First-principles data

When a hydrogen interstitial (H(i)) in Ca-La-Ni compound CaLaNi4 (space group No. 216) is calculated with r2SCAN, the binding energy (BE) of one additional H atom is 0.40 eV, the excess volume of the cell with one added H atom over the pristine cell is 5.3 Å³ and the total magnetic moment of the cell with one extra H atom relative to the pristine cell is 0.00 μB. When lithium copper telluride (LiCuTe) (space group No. 129) is calculated with DD-r2SCANH with spin-orbit coupling, the lowest direct band-to-band transition energy minus band gap in DD-r2SCANH is 0.38 eV.